Pt5ZnGa2 (Cmmm) / r2SCAN / total magnetic moment per atom: 0.00 Bohr magnetons per atom
BCu2InSe4 (I-4) / HSE06 / total magnetic moment per atom: 0.00 Bohr magnetons per atom
AsCuGeS (Pca2_1) / r2SCAN / total magnetic moment per atom: 0.00 Bohr magnetons per atom
wurtz-stannite CdCu2Se4Si / r2SCAN+rVV10 / total magnetic moment per atom: 0.00 Bohr magnetons per atom
Li2HgSnSe4 (I-42m) / r2SCAN+rVV10 / total magnetic moment per atom: 0.00 Bohr magnetons per atom
AsIn (Pnnm) / r2SCAN+rVV10 / total magnetic moment per atom: 0.00 Bohr magnetons per atom
BN (Fmm2) / r2SCAN+rVV10 / total magnetic moment per atom: 0.00 Bohr magnetons per atom
IrLaZr (P4/nmm) / r2SCAN / total magnetic moment per atom: 0.00 Bohr magnetons per atom
C3TiZr2 (P-3m1) / r2SCAN / total magnetic moment per atom: 0.00 Bohr magnetons per atom
Sm4Ni3Rh (Pmm2) / r2SCAN (remark: 4f moments left out) / total magnetic moment per atom: 0.00 Bohr magnetons per atom
Pd3Bi2S2 (I213) / r2SCAN+rVV10 / total magnetic moment per atom: 0.00 Bohr magnetons per atom
ordered Hf0.75Ti0.25C (R-3m) / r2SCAN / total magnetic moment per atom: 0.00 Bohr magnetons per atom
Se3Tl2 (Cc) / r2SCAN / total magnetic moment per atom: 0.00 Bohr magnetons per atom
AsBeGeP (Cc) / r2SCAN+rVV10 / total magnetic moment per atom: 0.00 Bohr magnetons per atom
O12Ra4TiZr3 (P4/mmm) / r2SCAN / total magnetic moment per atom: 0.00 Bohr magnetons per atom
Fe9Hf2Th (R-3m) / r2SCAN / total magnetic moment per atom: 1.53 Bohr magnetons per atom